{"formula": "triclinic ZrTi4VN6", "sg": "P1, triclinic", "case": "neutral titanium vacancy (site 3 of 4), 36-atom supercell, elemental reference states", "xc": "DFT (r2SCAN)", "defect formation enthalpy ΔHf [eV]": 2.92}
{"formula": "NaO4I", "sg": "C2/c", "xc": "hybrid DFT (HSE06)", "theoretical Eg [eV]": 3.85}
{"formula": "(111) cubic CuSn2 surface", "sg": "Fm-3m, cubic", "case": "11.1 Å thick", "xc": "PET-OMat-S (machine-learned potential)", "surface energy γ [J/m²]": 0.45}
{"formula": "LaSn", "case": "(001)-oriented film, about 13 Å thick, with barium in place of the outermost lanthanum", "xc": "WC", "D(E) averaged from about 0.2 eV below to about 0.2 eV above EF [states/eV per atom]": 0.878}
{"formula": "(100) orthorhombic HgZnS2 surface", "sg": "Pna2_1, orthorhombic", "case": "10.2 Å thick", "xc": "TM", "VBM depth below vacuum [eV]": 5.78}
{"formula": "Ta4Mo3", "sg": "C2/m", "case": "(100) surface, 10.1 Å film", "xc": "vdW-DF3-opt1", "D(E) averaged from about 0.2 eV below to about 0.2 eV above EF [states/eV per atom]": 0.872}
{"formula": "tetragonal La2Au4ZnGa3", "sg": "P-4m2, tetragonal", "case": "substitutional cadmium on the gallium site (5-fold site), substituted fraction x = 1/12", "xc": "DFT (PBEsol)", "remark": "doubtful", "substitution energy [eV]": 0.72}
{"formula": "(10-10) hexagonal ScZrIn surface", "sg": "P6_3/mmc, hexagonal", "case": "17.3 Å thick", "xc": "DFT (r2SCAN)", "remark": "doubtful: the cells may differ in a second way, such as a distortion that only some of them made, so their differences needn't come from the stated change", "surface energy γ [J/m²]": 1.42}
{"formula": "tetragonal In2Ga2AlAs5", "sg": "I-4m2, tetragonal", "case": "substitutional zinc on the indium site, substituted fraction x = 1/6", "xc": "DFT (LDA)", "remark": "doubtful: it includes the strain energy of another functional's geometry", "substitution energy [eV]": 0.82}
{"formula": "monoclinic Ge3SnSi4", "sg": "Cm, monoclinic", "xc": "DFT (PBEsol)", "ΔH_mix relative to Ge3Si5 (I-42m) and Ge3Sn5 (I-42m) [meV/atom]": 26.91}
{"formula": "Sc3HfAl8", "sg": "R3m", "case": "Mg substituting for Sc (next to 12 Al, 1 Hf and 3 Sc), 1 in 12", "xc": "r²SCAN+SOC", "remark": "doubtful: it includes the strain energy of another functional's geometry", "substitution energy [eV]": 1.63}
{"formula": "Ag2Sn", "sg": "P-62m", "case": "Pb substituting for Ag (13-fold site), 1 in 18", "xc": "DFT (PBEsol)", "D(E) averaged from about 0.4 eV below to about 0.4 eV above EF [states/eV per atom]": 0.321}
{"formula": "NbW2AlN4", "sg": "Pm", "case": "neutral N vacancy (site 1 of 4), 32-atom cell", "xc": "DFT (PBEsol)", "remark": "doubtful: the average over energy may be far from the value at the Fermi level itself, and can even change the other way", "D(E) averaged from about 0.4 eV below to about 0.4 eV above EF [states/eV per atom]": 0.448}
{"formula": "(001) monoclinic La2I5 surface", "sg": "P2_1/m, monoclinic", "case": "14.7 Å thick", "xc": "MACE-MPA-0 (machine-learned potential)", "surface energy γ [J/m²]": 0.07}
{"formula": "trigonal KAgRuF6", "sg": "P312, trigonal", "case": "neutral hydrogen interstitial, supercell size: 27 atoms", "xc": "DFT (PBEsol)", "net spin magnetisation per cell [μB]": 5, "largest on-site spin moment [μB]": 1.138}
{"formula": "rhombohedral CsCrTe2", "sg": "R3m, rhombohedral", "case": "neutral tellurium vacancy (site 1 of 2), supercell size: 28 atoms", "xc": "DFT (r2SCAN)", "net spin magnetisation per cell [μB]": 23, "largest on-site spin moment [μB]": 3.717}